DFT results

AlZnIrNi in R3m / r2SCAN / modulus of rigidity 58.1 GPa / modulus of elasticity in tension 159 GPa
InRbCs2O3 in C2/m / r2SCAN+rVV10 / modulus of rigidity 13 GPa / modulus of elasticity in tension 34 GPa
V2CN in R-3m / PBE / modulus of rigidity 178 GPa / modulus of elasticity in tension 446 GPa
GaNa2H5 in I-42d / r2SCAN / modulus of rigidity 7.9 GPa / modulus of elasticity in tension 20 GPa